Computed values

La2Mn3O9 in P-3m1 by r2SCAN => magnetic moment per atom 0.0 μ_B/atom
Nb3Si in I-4, no spin by r2SCAN => formation energy per atom -0.4 eV per atom